Calculated properties

- SrNi2Si2N (I4/mmm, #139), (100) surface, 3.8-Å-thick slab: GGA-PBEsol calculated band gap 0.00 eV
- NpBr3 (P63/m, #176), (0001) surface, 8.7-Å-thick slab: GGA-PBEsol mean distance to the nearest neighbour 2.877 Å, distance between the film's outermost nuclei 10.37 Å, shortest distance between two atoms 2.876 Å
- MnIr4Ga3 (I4/mmm, #139), Fe_Mn center, 1 out of 4: GGA-PBEsol substitution energy 0.51 eV
- Co2Cu2Al (I4/mmm, #139), (101) surface, 8.2-Å-thick slab: HISS (remark: doubtful: the cells may be in different spin or electronic states, so their differences needn't come from the stated change) density of states within about 0.2 eV of the Fermi level 0.181 states/eV per atom, spin polarisation near the Fermi level -12.79 %, largest spin moment on one atom 1.943 μB